DFT results

Within DFT-r2SCAN, titanium-site tin (Sn_Ti) in rutile (TiO2) is found to have a minimum Sn–O interatomic distance in charge state 0 of 2.02 Å and a Sn displacement from the ideal lattice site, charge state 0 of 0.00 Å. Within DFT-PBEsol, GaN (wurtzite), In content 25% of cation sites (σ = 0, single SQS configuration, Ga36In12N48) (remark: the same calculation in r2SCAN+rVV10 missed its lab check) is found to have an ε∞ perpendicular to c of 6.56 and an ε∞ (E ∥ c) of 6.77. (cyclopentadienyl)tris(dimethylamido)hafnium adsorbed on a full inhibitor layer of HCOOH (bound by HCOOH → CHO2* + ½ H2; 7.4 per nm²), less one molecule per cell, on bare W(110) (1.48 nm² cell) was studied in transition-state theory on r2SCAN+rVV10 (remark: not checked against measurements; with estimated vibrations), where its Arrhenius E_des for intact molecular desorption at 250 °C equals 0.93 eV, its log10 of the pre-exponential for desorption of the adsorbed molecule without reaction, in s⁻¹, at 250 °C equals 19.1, its base-10 logarithm of the rate constant for desorption of the intact molecule in s⁻¹ at 150 °C equals 8.0, its base-10 logarithm of the rate constant for desorption of the intact molecule in s⁻¹ at 250 °C equals 10.2 and its base-10 logarithm of the rate constant for desorption of the intact molecule in s⁻¹ at 350 °C equals 11.6. the reaction HCO* → CH* + O* on Co/Si-terminated CoSi(100) was studied in rev-vdW-DF2, where its dTS(C-O), breaking bond equals 1.89 Å, its transition-state imaginary-mode wavenumber with immobile slab atoms, sign dropped equals 310 1/cm, its net Bader charge on the adsorbate in the activated complex equals -1.57 e and its ΔE_ZPE‡ for the forward reaction equals -0.06 eV. the reaction Rh(acac)(cod)* → Rh(cod)* + acac* on Rh(111) precovered with 3.8 NH per nm² (1.57 nm² cell, acac: acetylacetonate, cod: 1,5-cyclooctadiene) was studied in optB88-vdW//rev-vdW-DF2 (remark: the same calculation in rev-vdW-DF2 missed its lab check on clean surfaces' barriers; DFT didn't follow the whole path; the clean surface's value is doubtful), where its coverage-induced shift of the transition-state energy from its clean-surface value, both relative to the gas phase equals 0.72 eV. Within r2SCAN+rVV10, a shorted BaTiO3 FeCAP (P4mm phase, (001) orientation) with MoO2-terminated SrMoO3(001) on both sides (17 cation planes thick, ending in BaO, cubic perovskite SrMoO3 strained to fit the film, abrupt single-domain model, planes counted from the interface that the polarization points away from) (remark: not checked against measurements) is found to have a plane-resolved DOS at E = EF in cation plane no. 7 of 0.00021 per eV per cation, a plane-resolved DOS at E = EF in cation plane no. 8 of 0.026 per eV per cation, a plane-resolved DOS at E = EF in cation plane no. 9 of 0.00073 per eV per cation, a plane-resolved DOS at E = EF in cation plane no. 10 of 0.091 per eV per cation, a plane-resolved DOS at E = EF in cation plane no. 11 of 0.0019 per eV per cation and a plane-resolved DOS at E = EF in cation plane no. 12 of 0.21 per eV per cation. An O atom (neighbours Ga at 1.85 Å (which has 5 O), In at 2.18 Å (6 O), In at 2.27 Å (6 O), In at 2.45 Å (4 O); 2.81 Å from the defect) at interstitial H (charge -1; as H on metal; nearest metals In at 1.8 Å, Zn at 2.0 Å, Ga at 2.9 Å, Ga at 3.0 Å and Ga at 3.2 Å) in a-InGaZnO4 was studied in HSE06 ΔSCF on r2SCAN geometries (remark: not checked against measurements; a learned potential made the glass; usually not the lowest form at this charge; includes a lasting rearrangement of the glass; without the cell's charged background, about 0.2 eV higher per unit of positive charge), where its O 1s chemical shift in binding energy, referenced to the average of all O sites in the defect-free film equals -0.03 eV. Within vdW-DF2, NO2(ads) on clean Cu(111) (non-dissociative adsorption, θ = 1.14 nm⁻²) is found to have a d_min(O_ads-Cu_surf) of 2.10 Å.